- tetragonal Cs₃In₂Br₇ (space group I4/mmm): r2SCAN+rVV10 density of electronic states at εF 0.17 per eV per atom
- triclinic Ag₄Au₂Ga (space group P1̄): r²SCAN Ag 4d partial density of states at the Fermi level per eV per Ag atom 0.052, Au 5d partial density of states at the Fermi level per eV per Au atom 0.085, Ga 4s partial density of states at the Fermi level per eV per Ga atom 0.12, Ga 4p partial density of states at the Fermi level per eV per Ga atom 0.53